r²SCAN predicts that Sr2HfZn [P4/mmm] has an enthalpy of formation of -0.1 eV per atom.
derived from r2SCAN and from diffusion Monte Carlo on cohesion (with LDA's fixed nodes) predicts that yttrium borate [Pnma, #62] has a volumetric cohesive energy E_coh/V calculated with diffusion QMC of 0.600 eV/Å³.
r2SCAN+rVV10 gives Sc3BiTe6 [Cm, #8] a cell volume per atom of 32 Å³ per atom.
r2SCAN+rVV10 predicts that GeSb2Se6 [C2/c, #15] has a total magnetic moment per atom of 0.0 μ_B/atom.